Task: estimate the r²SCAN+rVV10 result for Ir(111) with adsorbed TaF5 and no other surface species or termination layer (molecularly adsorbed at 0.98 per nm²).
Answer: q_ads (Bader, net) -0.26 e and Φ(with adsorbate) − Φ(without adsorbate) 0.62 eV

Q: What does r²SCAN ΔSCF on HSE06 geometries give for a Si atom (bonded to 1 H at 1.49 Å and 3 Si at 2.37 to 2.43 Å; 0.5 Å into the Si from the Si/SiO2 interface at the channel's upper face) in a stack of ZrO2 on Si(001) with an interfacial SiO2 layer (remark: atoms' shifts narrowly missed their lab check; one small model of the interface; the frozen core made Si's shifts 12% too large in test molecules)?
A: The Si 2p core-electron binding energy shift (ΔCEBE), with the average inside the silicon set to zero is 0.26 eV.

Q: What does r²SCAN+rVV10 give for a short-circuited W(110)/Hf0.5Zr0.5O2(001)/W(110) capacitor with a polar Pca2_1 film (8 cation planes thick, ordered alloy, bcc W strained to fit the film, abrupt single-domain model, polarization counted from cubic fluorite, with 1/6 O removed for each outermost cation at its top interface, polarized toward the top interface) (remark: the same calculation in HSE06 missed its lab check)?
A: The electron Schottky barrier height with polarization pointing away from the interface is 1.61 eV, the electron barrier height for polarization directed toward the interface is 1.76 eV, the Φ_p (P pointing away from the interface) is 3.01 eV and the p-type Schottky barrier with polarisation pointing towards the interface is 2.86 eV.

Q: What does r2SCAN give for P_N in wurtzite AlN (net charge: +1, unpaired electrons: 1)?
A: The shortest P–Al distance around P (×3) is 2.21 angstrom, the harmonic phosphorus–aluminum stretch constant for the 3 closest aluminum atoms is 11.9 eV/Å², the P–Al distance (4th nearest Al atom) is 2.39 angstrom and the P–Al stretching force constant for the 4th nearest Al atom is 4.5 eV/Å².

Task: estimate the PBE0-D3(BJ) result for gaseous Cu(nacnac)(PF3) (nacnac: N,N'-dimethyl-2,4-pentanediiminato).
Answer: permanent dipole moment 1.50 D, ε_HOMO -5.42 eV, calculated H-L gap 4.48 eV, ZPE 537.3 kJ mol⁻¹, standard absolute molar entropy, 298 K 555 J/(mol K) and strongest IR band position (harmonic) 878 cm^-1

Task: estimate the r2SCAN result for an H atom (neighbours Zn at 1.82 Å (which has 3 O), Ga at 1.85 Å (4 O), In at 2.05 Å (5 O); nearest O at 2.44 and 2.51 Å) at an O vacancy holding one H (charge 0; as H on metal; the missing O was bonded to 1 In, 1 Ga and 2 Zn; nearest metals Zn at 1.7 Å, Zn at 1.9 Å, Ga at 2.2 Å, In at 2.3 Å and Zn at 2.8 Å) in a-InGaZnO (In:Ga:Zn = 1:3:6) (remark: a learned potential made the glass; it may ionize in a larger cell; this form is never the stable one in HSE06).
Answer: s contribution to the local spin moment in the PAW sphere 0.028 electrons

Task: estimate the HSE06-D3//r²SCAN+rVV10 result for Sn(NMe2)4 adsorbed on bare Si(100), with buckled dimers (p(2×2)) (coverage 0.85 per nm², reacted: split into SnC6H18N3 (on Si) and C2H6N (on Si), 1 Sn-N bond opened) (remark: the same calculation in r2SCAN+rVV10 missed its lab check; other products may be lower).
Answer: reactive chemisorption energy, gas-phase reference (negative = exothermic) -6.34 eV

Q: What does HSE06 give for the Cu_Zn-Va_O complex in B4 ZnO (charge +2, spin 1/2, about Cs symmetry, nucleus: Zn with 4 O at 1.95 to 2.01 Å, 3.15 Å from the atom with the most spin, mean of 2 alike) (remark: the isotropic part lacks core polarization)?
A: The principal component of A(⁶⁷Zn) with the smallest absolute value is 0.12 MHz, the middle ⁶⁷Zn A-tensor principal value (ordered by magnitude) is -0.22 MHz and the largest-magnitude principal value of the ⁶⁷Zn hyperfine tensor is 2.05 MHz.

Task: estimate the HSE06-D3//r²SCAN+rVV10 result for RuO4 adsorbed on fluorinated β-Ga2O3(010) with 2.9 terminal and 8.7 bridging F per nm² (molecularly adsorbed at 0.73 per nm²) (remark: not checked against measurements; the surface is metastable, as it has a lower form).
Answer: ΔE_ads (negative means binding) -1.00 eV

Q: What does PBE0-D3(BJ)//ωB97X-D3(BJ) give for the gas-phase ion-pair formation e⁻ + AlMeCl → AlMe⁺ + Cl⁻ + e⁻ (remark: not checked against measurements)?
A: The thermochemical threshold at 0 K is 7.86 eV.

Q: What does r²SCAN + SOC + a Boltzmann size-effect model give for CoSn-type InNi (Fuchs–Sondheimer p = 0, no grain-boundary scattering, averaged over orientations) (remark: not checked against measurements; its bulk resistivity comes from a calculation that missed its lab check)?
A: The ρ_film (5 nm, 295 K) is 45.8 μΩ cm, the ρ_film (10 nm, 295 K) is 32.4 μΩ cm, the ρ_film (20 nm, 295 K) is 25.0 μΩ cm and the ρ_film (50 nm, 295 K) is 20.1 μΩ cm.

Task: estimate the LAK on r²SCAN geometries result for an In atom (neighbours O at 2.13, 2.13, 2.14, 2.27 and 2.29 Å; nearest metal In at 2.98 Å; 2.21 Å from the defect) at an O vacancy (charge +1; the missing O was bonded to 2 In and 2 Zn; nearest metals In at 2.0 Å, Zn at 2.1 Å, In at 2.2 Å, Zn at 2.9 Å and Zn at 3.5 Å) in amorphous In-Zn oxide (In:Zn = 1:2) (remark: a learned potential made the glass; it may ionize in a larger cell; this form is never the stable one in HSE06).
Answer: s contribution to the local spin moment in the PAW sphere 0.031 electrons, p-projected spin density integrated over the atomic PAW sphere 0.024 electrons and atomic d spin population ρ_d within the PAW radius 0.006 electrons

Q: What does ωB97M-V/SMD//B3LYP-D4 give for the bond-cleaving attack of water, assisted by ethylenediamine (en), on the Si–N bond of the Si3N4 cluster model Si(NH2)2F-NHSiH3 in the aqueous phase (3 extra explicit H2O, [etchant] = 1 M, associative pathway) (remark: this method missed its lab check; the change with temperature is unreliable; probably overstates the barrier, as another protonated group would leave first; ωB97M-V's Si-N barriers are far below those from measured etch rates)?
A: The free energy of activation ΔG_act (80 °C, max. rise from reactants or any prior minimum, even off-path) is 58.4 kJ mol⁻¹ and the log10 of the reaction rate per bond in 1/s from the Eyring equation at 80 °C with 1 M etchant is 4.2.

Q: What does ωB97M-V//r²SCAN+rVV10 give for XeF2 on a β-Si3N4(0001) substrate with OH and NH areal densities of 6.0 and 6.0 nm⁻², respectively (molecularly adsorbed at 0.67 per nm²) (remark: not checked against measurements; the surface is metastable, as it has a lower form; at best metastable, as a reacted form is lower in r2SCAN+rVV10)?
A: The ΔE_ads (negative means binding) is -0.49 eV.

Task: estimate the rev-vdW-DF2 result for the splitting of CH3N(CH3)CH2CN(CH2)CH3* into CH3N(CH2)CCH2* and N(CH3)2* on the NiSi2(111) surface with silicon as the outermost layer (remark: not checked against measurements).
Answer: surface reaction energy ΔE, each adsorbate in its own cell -0.45 eV

Task: estimate the HSE06 result for interstitial O in amorphous Ga-Zn oxide (Ga:Zn = 1:2) (at a site where it rests at charge 0 as a peroxide ion, with O bonded to Ga at 1.89 Å, Zn at 2.03 Å, and O bonded to Zn at 2.05 Å, Zn at 2.23 Å, Zn at 2.24 Å) (remark: a learned potential made the glass; not checked against measurements, and a related check on crystals missed; one site in one model).
Answer: ε(0/2-) − E_v 1.39 eV

Q: What does DD-PBE0 on HSE06 geometries give for N_Si in zincblende Si0.5Ge0.5 [#216] (an ordered alloy, charge 0, spin 1/2, about Td symmetry, nucleus: Ge with 4 Si at 2.40 to 2.43 Å, 4.1 Å from the atom with the most spin, mean of 12 alike) (remark: the isotropic part lacks core polarization)?
A: The isotropic component of the germanium-73 hyperfine tensor is -9.51 MHz and the b(⁷³Ge) (hyperfine tensor with A∥ = a + 2b) is -0.46 MHz.

Task: estimate the PBE0-D3(BJ) on r²SCAN+rVV10 geometries result for the reaction Si-O + H2O → Si-OH + H-O of one molecule with one Si-O bond in non-crystalline CaMgSi2O6 (reaction at Si in 4-fold O coordination, cleaving a representative 1.68 Å bond to O that is linked to 2 Si and 1 Ca at 89° and 124° to the cleaved bond) (remark: a learned potential made the glass).
Answer: calculated electronic gap of the cell at k = 0 before the gas molecule enters 6.59 eV, calculated band gap E_g of the simulation cell (Γ point, pre-reactive complex) 6.61 eV, calculated HOMO–LUMO gap of the transition-state cell at Γ 6.48 eV and calculated zone-centre energy gap of the cell at the product geometry 6.53 eV

Task: estimate the r2SCAN result for a two-dimensional NbOCl2 monolayer with the NbOI2-type lattice (biaxial strain ε = -4%, relaxation started from a polar configuration) (remark: not checked against measurements; it has no polar well).
Answer: valence band edge E_v relative to the vacuum above the top surface -6.310 eV and CBM vs. vacuum (top surface) -5.233 eV

Q: What does CCSD(T)//ωB97X-D3(BJ) give for the O-loss channel forming SbCl2⁻ in DEA to gaseous SbOCl2 (remark: not checked against measurements; a ground state's spin is unsure)?
A: The thermochemical threshold at 0 K is 1.06 eV.

Q: What does PBE0-D3(BJ)/SMD//B3LYP-D4 give for the wet-chemical oxidation of SiGe by aqueous peracetic acid as modeled at the Si-H bond of the SiH(GeH3)F-H cluster (3 extra explicit H2O, [etchant] = 1 M, multistep oxidation pathway) (remark: this method missed its lab check; the change with temperature is unreliable)?
A: The log10 of the reaction rate per bond in 1/s from the Eyring equation at 80 °C with 1 M etchant is 0.5.

Task: estimate the HSE06 ΔSCF on r²SCAN+rVV10 geometries result for a C atom (bonded to 2 O, and to O of the surface) of intact adsorbed CO2 on clean (0001)-oriented α-Al2O3 surface (areal coverage of 0.73 per square nanometer) (remark: not checked against measurements; less sure, as electrons probably drifted into a level that the hole pulls down).
Answer: C 1s CLS relative to C coordinated to 2 O in an isolated CO2 molecule -1.77 eV

Q: What does HSE06-D3(BJ)//r²SCAN+rVV10 give for the reaction CH3* + H* → CH4(g) (recombinative desorption) at two top atoms that surface each other across a trough (Ga-CH3 and As-H) on otherwise unpassivated GaAs(110) surface (in-plane supercell area 1.35 nm²) (remark: not checked against measurements)?
A: The energy change of reaction, final state = separated products is -0.53 eV, the reaction energy to the adsorbed products, before desorption is -0.76 eV and the E_des (product) is 0.23 eV.

Q: What does ωB97X-D3(BJ) give for the gas-phase formation of RhH(acac)(OH)(CO) from Rh(acac)(CO) and H2O via oxidative addition (acac: acetylacetonate)?
A: The ΔS_rxn at 298 K and 1 bar is -150.9 J/(mol K) and the ΔZPE of reaction is 4.1 kJ mol⁻¹.

Task: estimate the LAK on r²SCAN geometries result for As-site-doped InAs (F-43m) with 2.8×10²⁰ S atoms per cm³ (1.56% of that sublattice) (neutral dopants in a periodic supercell, lattice constants fixed at the undoped r2SCAN+rVV10 values, without SOC) (remark: the same calculation in HSE06 missed its lab check).
Answer: calculated ΔE_g (undoped host, same electron density, jellium background) -0.004 eV

Task: estimate the r²SCAN-D4//PBE0-D3(BJ) result for the gas-phase reaction WOBr3 → WOBr2 + Br (remark: not checked against measurements; a ground state's spin is unsure).
Answer: heat of reaction, ΔH, at 298 K 317.8 kJ mol⁻¹

Task: estimate the transition-state theory on optB88-vdW//r²SCAN+rVV10 result for HfCl4 adsorbed on a full inhibitor layer of butanethiol (bound by BuSH → C4H9S* + ½ H2; 5.4 per nm²) on bare Pt(111) (1.67 nm² cell) (remark: not checked against measurements; with estimated vibrations).
Answer: base-10 logarithm of the rate constant for desorption of the intact molecule in s⁻¹ at 150 °C 11.8 and base-10 logarithm of the rate constant for desorption of the intact molecule in s⁻¹ at 250 °C 12.7

Task: estimate the PBEsol result for an isolated Mo adatom on Cu(100) whose top layer contains Ru at a fraction of 1/4 (remark: the adatom is metastable, as it's lower once it enters or rearranges the surface; the added element's arrangement is assumed).
Answer: energy change on exchange with a surface atom -1.186 eV

Q: What does vdW-DF2 give for pyrrole adsorbed on bare β-Mo2N(001) (molecularly adsorbed at 0.69 per nm²) (remark: the same calculation in r2SCAN+rVV10 missed its lab check; the surface is metastable, as it has a lower form)?
A: The ΔE_ads (negative means binding) is -0.95 eV.

Task: estimate the LAK on r²SCAN geometries result for a Ga atom (bonded to 4 O; 3.42 Å from the defect) at an O vacancy holding two H (charge 0; as two H on metals; the missing O was bonded to 2 In and 1 Ga; nearest metals Ga at 1.9 Å, In at 2.0 Å, In at 2.5 Å, Zn at 3.1 Å and Ga at 3.4 Å) in amorphous InGaZnO4 quenched at 3 K/ps (remark: such values missed their lab check; a learned potential made the glass; the sign means little, as η is near 1).
Answer: C_Q(⁷¹Ga) -16.8 MHz

Task: estimate the CCSD(T)//ωB97X-D3(BJ) result for gaseous Si(NMe2) (name: (dimethylamido)silicon) (remark: not checked against measurements).
Answer: vertical ionization potential 6.48 eV and adiabatic ionisation energy 6.40 eV

Task: estimate the LAK on r²SCAN geometries result for an O atom (bonded to 2 In and 1 Ga; 3.04 Å from the defect) at an O vacancy holding one H (charge +1; as H on metal; the missing O was bonded to 2 In and 1 Ga; nearest metals In at 2.0 Å, In at 2.1 Å, Ga at 3.0 Å, In at 3.3 Å and Zn at 3.3 Å) in a-InGaZnO (In:Ga:Zn = 1:2:1) (remark: such values missed their lab check; a learned potential made the glass).
Answer: ¹⁷O quadrupole coupling C_Q (eQV_zz/h) 4.97 MHz